{"formula": "ordered KCl₀.₅Br₀.₅", "sg": "R3̄m, #166", "xc": "DFT (PBEsol)", "harmonic average of the effective mass of holes over crystal directions [m_e]": 1.438}
{"formula": "ScLuO₃", "sg": "P3m1, #156", "xc": "DFT (PBE)", "harmonic average of the effective mass of holes over crystal directions [m_e]": 0.805}
{"formula": "WMoSe₂S₂", "sg": "P6̄m2, #187", "case": "2 + 2 superlattice", "xc": "GFN1-xTB (tight binding)", "harmonic average of the effective mass of holes over crystal directions [m_e]": 1.049, "G_VRH [GPa]": 29.81, "E_VRH [GPa]": 75.51, "elastic constant C11 [GPa]": 166.7, "elastic constant C12 [GPa]": 31.89, "elastic constant C13 [GPa]": 12.01}
{"formula": "SnC", "sg": "P6₃mc, #186", "xc": "GLLB-SC", "harmonic average of the effective mass of holes over crystal directions [m_e]": 0.195}